Computed values

| crystal | space group | system | theory | result |
|---|---|---|---|---|
| RhPtPdSn | Pmmm, no. 47 | - | r2SCAN | cell length a 3.917 Å; cell parameter along the b axis 3.963 Å; c-axis length 4.065 Å |
| HfSiC2 | Pmc21, no. 26 | - | HSE06 | cell length a 3.339 Å; cell parameter along the b axis 6.163 Å; c-axis length 4.890 Å; density ρ 7.611 g/cc; mean nearest-neighbour distance 1.942 Å; shortest interatomic distance 1.847 Å |
| IrPt2Ni3Al6 | P4mm, no. 99 | - | r2SCAN | cell length a 2.909 Å; c-axis length 18.35 Å |
| fergusonite LaNbO4 | C2/c, no. 15 | selenium-for-oxygen substitution (site 2 of 2), 1/16 substitution | PBEsol | cell length a 7.461 Å; cell parameter along the b axis 11.75 Å; c-axis length 5.341 Å; average nearest-neighbor distance at the doped site 2.525 Å; per-atom volume change ΔV/V_0 5.530 % |
| YSc4InN6 | Pm, no. 6 | oxygen-for-nitrogen substitution (next to 1 In, 3 Sc and 2 Y), 1/12 substitution | r2SCAN | cell length a 5.651 Å; cell parameter along the b axis 3.241 Å; c-axis length 7.929 Å; average distance from the dopant site to its 6 nearest neighbors 2.352 Å; per-atom volume change ΔV/V_0 -0.340 % |
| Pd2In | Pnma, no. 62 | - | r2SCAN | cell length a 5.682 Å; cell parameter along the b axis 4.211 Å; c-axis length 8.325 Å; density ρ 10.93 g/cc; mean nearest-neighbour distance 2.736 Å; shortest interatomic distance 2.726 Å |
| TiNbGe | P4/nmm, no. 129 | - | r2SCAN | cell length a 3.648 Å; c-axis length 7.367 Å |
| WO3 | P212121, no. 19 | tantalum-for-tungsten substitution, 1/8 substitution | PBEsol | cell length a 5.394 Å; cell parameter along the b axis 5.395 Å; c-axis length 7.700 Å; average distance from the dopant site to its 6 nearest neighbors 1.972 Å; per-atom volume change ΔV/V_0 2.684 % |
| CuInSn2 | P4/mmm, no. 123 | - | r2SCAN | cell length a 3.214 Å; c-axis length 8.819 Å |
| IrInO4 | P21/c, no. 14 | - | r2SCAN | cell length a 5.724 Å; cell parameter along the b axis 4.712 Å; c-axis length 5.557 Å; density ρ 8.675 g/cc; mean nearest-neighbour distance 1.975 Å; β angle of the conventional unit cell 108.6 ° |
| Cu2CdGeSe4 | Pc, no. 7 | - | r2SCAN | cell length a 6.636 Å; cell parameter along the b axis 6.988 Å; c-axis length 10.38 Å |
| spinel Si3N4 | - | antimony-for-silicon substitution (4-fold site), Sb doping level: 16.7% | r2SCAN | cell length a 8.023 Å; average distance from the dopant site to its 4 nearest neighbors 2.004 Å; per-atom volume change ΔV/V_0 11.76 % |